Calculations on the band of the O-H stretch of weakly hydrogen-bonded OH bonded to Si (one mode per cell) at the reacting site after the step O-H* + Si2Cl6 → O-Si(SiCl3)Cl2* + HCl (SiCl3 = trichlorosilyl) on amorphous SiO2 with 4.1 OH per nm² (1.5 nm² cell) with r²SCAN+rVV10 (remark: one small patch, and a learned potential made the glass; the product may have lower forms) yield a mean internuclear distance r of the bonds taking part in the stretch of 0.965 Å, a Cartesian spring constant between the bonded atoms along the internuclear axis of 47.2 eV/Å² and a H-bond length d(H···Cl) of 2.38 Å.
With rev-vdW-DF2, we obtain for the band of the Si-Cl stretch of Cl bonded to Si (mixed with the Si-Si stretch of Si bonded to three Cl and Si; one mode per cell) at the reacting site after the step Si-H* + SiCl4 → Si-SiCl3* + HCl on Si(100)-(2×1), with one H on each dimer atom (1.2 nm² cell) (remark: the product may have lower forms) a mean internuclear distance r of the bonds taking part in the stretch of 2.070 Å.
Calculations on the band of the symmetric Si-C stretch of CH3 bonded to Si (mixed with the rock of CH3 bonded to Si; 2 modes per cell) at the reacting site after the step N-H* + SiMe3(NMe2) → N-SiMe2(NMe2)* + CH4 on β-Si$_{3}$N$_{4}$(0001) with surface densities of 6.0 nm⁻² for NH$_{2}$ and 6.0 nm⁻² for NH (1.5 nm² supercell) with rev-vdW-DF2 (remark: the product may have lower forms) yield a mean internuclear distance r of the bonds taking part in the stretch of 1.882 Å.